Calculated properties

When Cs5Cd2Tl11(011) (Amm2) (outermost layer Cs, subsurface Cs and Tl and, on the other side, outermost layer Cs, subsurface Tl) is calculated with r2SCAN, the average surface energy of the two slab faces is 0.19 J/m2 and the average isotropic surface stress (positive = tensile) is 0.3 N/m. We ran r2SCAN+rVV10 on one molybdenum and one tellurium atom with their lattice sites swapped in 1T'-molybdenum(IV) telluride (charge: 0) and found that its formation energy of a close antisite pair is 4.51 eV.